With rev-vdW-DF2, we obtain for the band of the Ir-O stretch of O bonded to Ir and Mo (one mode per cell) at the reacting site after the step MoOCl4 → MoOCl3* + Cl* on clean Ir(111) (1.0 nm² cell) (remark: the product may have lower forms) a bond length averaged over the stretching bonds of 2.080 angstrom.
With HSE06, we obtain for As substituting for the Si of a Si dangling bond with three N back-bonds near the interface of Si3N4 on the polar faces of Al0.25Ga0.75N (1.0 Å into the amorphous Si3N4 from interface 2, the N face, (000-1), of Al0.25Ga0.75N against Si3N4) (remark: one site in one model; this method missed its lab check) a one third of the trace of the 14N hyperfine tensor A, atom with the most spin, charge state +1 of 25.4 MHz.